indium gallium oxide (amorphous, 2 In per 1 Ga), O atom (bonded to 3 In and 2 Ga; 3.36 Å from the defect) at an O vacancy (charge 0; the missing O was bonded to 2 In and 2 Ga; nearest metals Ga at 1.6 Å, Ga at 1.7 Å, In at 2.6 Å, In at 2.8 Å and Ga at 3.4 Å) by r2SCAN meta-GGA (remark: such values missed their lab check; a learned potential made the glass; includes a lasting rearrangement of the glass) → quadrupole coupling C_Q of ¹⁷O 2.19 MHz, field-gradient asymmetry η 0.55
amorphous In-Ga-Zn oxide (In:Ga:Zn = 10:1:1), O atom (bonded to 4 In; 3.50 Å from the defect) at interstitial H (charge -1; as H on metal; nearest metals In at 1.9 Å, In at 2.2 Å, Ga at 2.9 Å, Zn at 2.9 Å and In at 3.1 Å) by r2SCAN meta-GGA (remark: such values missed their lab check; a learned potential made the glass; usually not the lowest form at this charge; the sign means little, as η is near 1) → quadrupole coupling C_Q of ¹⁷O 2.31 MHz, field-gradient asymmetry η 0.92
reaction Rh(cod)(Cp)* → Rh(cyclo[CH2CH2CHCHCH2CHCHCH])(Cp)* + H* on Rh(211) precovered with 11.2 H per nm², 1.78 nm² cell, cod: 1,5-cyclooctadiene by harmonic transition-state theory on optB88-vdW//rev-vdW-DF2 (remark: the same calculation in rev-vdW-DF2 missed its lab check on clean surfaces' barriers; an adsorbate's ring lies on the surface, and has nearly left its metal; the barrier may be too high, as the path starts above the reactants' lowest state; may be too fast, as any rise to the separated fragments isn't counted) → log10 of the forward rate constant in s⁻¹ (200 °C) 3.7, log10 of the forward rate constant in s⁻¹ (300 °C) 5.2, log10 of the forward rate constant in s⁻¹ (400 °C) 6.3
amorphous In-Ga-Zn oxide (In:Ga:Zn = 1:4:1), O atom (neighbours Ga at 1.79 Å (which has 4 O), Ga at 1.95 Å (5 O), Zn at 1.97 Å (4 O)), defect-free, quenched sample 6 by r2SCAN meta-GGA (remark: not checked against measurements; a learned potential made the glass) → initial-state O 1s binding-energy shift (relative to its element's mean in the defect-free film) -0.29 eV
ordered Mg$_{0.75}$Cd$_{0.25}$Te [P-43m, #215], point defect P$_\text{i}$, chemically ordered alloy by r²SCAN+rVV10 (remark: a lower state may be missing; the guest may have taken a host atom's site) → unpaired electrons (charge +3) 0.0
cubic boron arsenide [F-43m, #216], point defect Ag$_\text{B}$ by r2SCAN meta-GGA (remark: the spin is unsure; this charge state isn't settled) → local moment on the Ag atom (charge +1, in its PAW sphere) 0.14 μB
adsorbate-free rutile-type TiO$_{2}$(110), ordered monolayer of the carboxylic acid C19H38O2 (R-COOH → RCOO* + H*, R = octadecyl, H* on a surface anion), coverage 3.49 molecules nm⁻², 2 per surface cell by rev-vdW-DF2 (remark: this kind of calculation missed its lab check; sensitive to the slab's thickness; such tilts were far too large) → mean tilt of the tails from the surface normal 52 degrees
hydrogen-passivated silicon (110) surface, neutral Ga atom on Si's site, simulation cell of area 1.25 nm² by r²SCAN+rVV10 → mean length of the Ga atom's bonds to the host (in the top atomic layer) 2.42 Å, mean length of the Ga atom's bonds to the host (in the second atomic layer) 2.40 Å, mean length of the Ga atom's bonds to the host (in the third atomic layer) 2.38 Å, mean length of the Ga atom's bonds to the host (in the fourth atomic layer) 2.38 Å, mean length of the Ga atom's bonds to the host (in the sixth atomic layer) 2.38 Å, mean length of the Ga atom's bonds to the host (in the top atomic layer, without that site's H) 2.36 Å
α-cristobalite SiO$_{2}$(101) with 4.9 single Si-OH groups per nm², reaction O-BMe2* + O3 → O-BMe(OOOMe)* (oxidant's insertion; following O-H* + BMe3 → O-BMe2* + CH4; the grafted B is bonded to one O of the surface), surface supercell of 1.63 nm² by r²SCAN+rVV10 (remark: other bonds change too) → zero-point correction to the activation barrier (from the adsorbed state) 0.00 eV, zero-point correction to the transition-state energy (relative to the separated reactants) 0.02 eV, zero-point correction to the reaction energy (from the separated reactants to the product) 0.18 eV
zinc-blende indium phosphide [F-43m, #216], (Cd$_\text{In}$–P$_\text{In}$) defect complex, charge +1, atom: P with 4 P at 2.21 to 2.25 Å, part of the defect by PBEsol ΔSCF on r²SCAN geometries (remark: such values missed their lab check, which had only other elements; one k-point can split like atoms by about 0.3 eV) → core-level P 2p binding-energy shift (relative to the perfect crystal) 3.12 eV
bare GaN(10-10), ordered monolayer of the phosphonic acid C7H9O3P (R-PO(OH)2 → RPO3H* + H*, R = benzyl, H* on a surface anion) by r²SCAN+rVV10 on rev-vdW-DF2 geometries (remark: not checked against measurements; a small difference, which magnifies errors; at one density or more, protons moved, so the layer isn't quite the equation's product) → reaction energy per added molecule (on going from 2.43 to 3.04 per nm², negative if favourable) -5.2 eV, reaction energy per added molecule (on going from 3.04 to 4.06 per nm², negative if favourable) -1.8 eV
additional O atom in a-Ta$_{39}$Al$_{14}$N$_{47}$, avg. across cells by r²SCAN on a learned potential's geometries (remark: a learned potential made the glass; too high, as those sites weren't relaxed in DFT) → median energy of its other sites above the most stable 2.35 eV